{"formula": "zincblende gallium(III) arsenide", "sg": "F-43m", "case": "gallium-site hafnium, charge 0, spin 1/2, about D2 symmetry, nucleus: Ga with 4 As at 2.45 to 2.46 Å, 4.04 Å from the atom with the most spin, mean of 4 alike", "xc": "DD-PBE0 on HSE06 geometries", "N↑ − N↓ in the atom's Voronoi cell [electrons]": 0.011}
{"formula": "monoclinic zirconium oxide", "case": "pair made of oxygen-site fluorine and zirconium-site yttrium, charge +1, spin 1/2, on the O site with 3 Zr at a mean 2.09 Å, about C1 symmetry, nucleus: F with 2 Zr at 2.13 to 2.29 Å and 1 Y at 2.23 Å, part of the defect, 2.82 Å from the atom with the most spin", "xc": "PBEsol on HSE06 geometries", "N↑ − N↓ in the atom's Voronoi cell [electrons]": 0.003}
{"formula": "diamond cubic Si", "sg": "Fd-3m", "case": "Au on Si's site next to Bi on Si's site, charge +1, spin 3/2, about C3v symmetry, nucleus: Bi with 3 Si at 2.62 Å and 1 Au at 2.75 Å, part of the defect, 2.75 Å from the atom with the most spin", "xc": "r2SCAN on HSE06 geometries", "remark": "the ground state is unsure", "N↑ − N↓ in the atom's Voronoi cell [electrons]": 0.194}
{"formula": "ordered Hf0.5Zr0.5O2", "sg": "Pc", "case": "pair made of zirconium-site aluminum and hafnium-site tungsten, polar orthorhombic phase, Hf and Zr in alternate (001) planes, charge -1, spin 1, about C1 symmetry, nucleus: W with 7 O at 2.02 to 2.27 Å, part of the defect and with the most spin", "xc": "DFT-HSE06", "N↑ − N↓ in the atom's Voronoi cell [electrons]": 1.524, "s-orbital spin population in the atom's PAW sphere [electrons]": 0.071, "l = 1 component of the spin population in the atom's PAW sphere [electrons]": 0.005, "d-projected spin magnetization within the atom's PAW sphere [electrons]": 1.456, "f-electron spin density integrated over the atomic PAW sphere [electrons]": 0.001}
{"formula": "4H-silicon carbide", "case": "pair made of silicon-site scandium and a carbon self-interstitial, 4H polytype, charge 0, spin 1/2, on the quasi-cubic site of Si, about Cs symmetry, nucleus: C with 1 C at 1.29 Å, 2 Si at 1.86 Å and 1 Sc at 2.34 Å, with the most spin", "xc": "r2SCAN on HSE06 geometries", "N↑ − N↓ in the atom's Voronoi cell [electrons]": 0.332}
{"formula": "beta-gallia", "case": "pair made of gallium-site silicon and gallium-site zinc, charge +1, spin 1/2, on the Ga site with 4 O at a mean 1.84 Å and the Ga site with 4 O at a mean 1.84 Å, about C1 symmetry, nucleus: Si with 4 O at 1.63 to 1.66 Å, part of the defect, 4.72 Å from the atom with the most spin", "xc": "PBEsol on HSE06 geometries", "N↑ − N↓ in the atom's Voronoi cell [electrons]": 0.000}
{"formula": "monoclinic hafnium dioxide", "sg": "P2_1/c", "case": "pair made of hafnium-site barium and oxygen-site carbon, charge +1, spin 1/2, on the O site with 3 Hf at a mean 2.08 Å, about C1 symmetry, nucleus: Hf with 7 O at 2.03 to 2.24 Å and 1 C at 2.46 Å, 2.46 Å from the atom with the most spin", "xc": "PBEsol on HSE06 geometries", "remark": "this charge is never the stable one", "N↑ − N↓ in the atom's Voronoi cell [electrons]": 0.056}
{"formula": "wurtzite aluminum nitride", "sg": "P6_3mc", "case": "pair made of nitrogen-site carbon and aluminum-site germanium, charge +1, spin 1/2, about Cs symmetry, nucleus: C with 1 Ge at 1.89 Å and 3 Al at 1.97 to 2.10 Å, part of the defect and with the most spin", "xc": "r2SCAN on HSE06 geometries", "N↑ − N↓ in the atom's Voronoi cell [electrons]": 0.591}
{"formula": "bixbyite indium sesquioxide", "case": "indium-site vanadium, charge 0, spin 1, on the In site with 6 O at a mean 2.19 Å, about C2 symmetry, nucleus: In with 6 O at 2.14 to 2.23 Å, 3.33 Å from the atom with the most spin, mean of 2 alike", "xc": "r2SCAN on HSE06 geometries", "N↑ − N↓ in the atom's Voronoi cell [electrons]": 0.006}
{"formula": "ZrSiO4 (zirconium orthosilicate)", "sg": "I4_1/amd", "case": "pair made of oxygen-site nitrogen and oxygen-site nitrogen, charge +1, spin 1/2, about C1 symmetry, nucleus: Si with 3 O at 1.60 to 1.61 Å and 1 N at 1.78 Å, 1.78 Å from the atom with the most spin", "xc": "r2SCAN on HSE06 geometries", "remark": "a lower, rearranged state exists", "N↑ − N↓ in the atom's Voronoi cell [electrons]": 0.008}
{"formula": "α-quartz SiO2", "sg": "P3221", "case": "Ga on Si's site next to Zr on Si's site, charge 0, spin 1/2, about C1 symmetry, nucleus: Si with 4 O at 1.61 to 1.63 Å, 3.21 Å from the atom with the most spin", "xc": "DD-PBE0 on HSE06 geometries", "remark": "HSE06, which gave the structure, may spread the hole too far", "N↑ − N↓ in the atom's Voronoi cell [electrons]": 0.000}
{"formula": "diamond-cubic germanium", "case": "interstitial chromium, at the measured lattice, charge +1, spin 5/2, about Td symmetry, nucleus: Ge with 4 Ge at 2.43 to 2.51 Å and 1 Cr at 2.58 Å, 2.58 Å from the atom with the most spin, mean of 4 alike", "xc": "DFT-HSE06", "N↑ − N↓ in the atom's Voronoi cell [electrons]": 0.056, "s-orbital spin population in the atom's PAW sphere [electrons]": -0.005, "l = 1 component of the spin population in the atom's PAW sphere [electrons]": 0.009, "d-projected spin magnetization within the atom's PAW sphere [electrons]": 0.009}
{"formula": "tetragonal rutile stannic oxide", "case": "pair made of tin-site niobium and the tin vacancy, charge -2, spin 1/2, about C1 symmetry, nucleus: Sn with 6 O at 2.06 to 2.07 Å, 3.56 Å from the atom with the most spin", "xc": "r2SCAN on HSE06 geometries", "N↑ − N↓ in the atom's Voronoi cell [electrons]": -0.001}
{"formula": "beta-silicon nitride", "case": "silicon-site rhenium, charge 0, spin 1/2, about Cs symmetry, nucleus: Si with 4 N at 1.69 to 1.74 Å, 3.03 Å from the atom with the most spin, mean of 2 alike", "xc": "DFT-HSE06", "N↑ − N↓ in the atom's Voronoi cell [electrons]": 0.007, "l = 1 component of the spin population in the atom's PAW sphere [electrons]": 0.001, "d-projected spin magnetization within the atom's PAW sphere [electrons]": 0.002}
{"formula": "zinc-blende GaP", "sg": "F-43m", "case": "N on P's site next to a vacancy of P, charge 0, spin 1/2, about C1 symmetry, nucleus: P with 4 Ga at 2.35 to 2.45 Å, 2.45 Å from the atom with the most spin", "xc": "DFT-HSE06", "remark": "this charge is never the stable one", "N↑ − N↓ in the atom's Voronoi cell [electrons]": 0.061, "s-orbital spin population in the atom's PAW sphere [electrons]": 0.008, "l = 1 component of the spin population in the atom's PAW sphere [electrons]": 0.027, "d-projected spin magnetization within the atom's PAW sphere [electrons]": 0.002}
{"formula": "wurtzite ZnO", "sg": "P63mc", "case": "Ag on Zn's site next to Al on Zn's site, charge +1, spin 1/2, about C1 symmetry, nucleus: Zn with 4 O at 1.96 to 1.98 Å, 3.15 Å from the atom with the most spin", "xc": "PBEsol on HSE06 geometries", "N↑ − N↓ in the atom's Voronoi cell [electrons]": 0.016}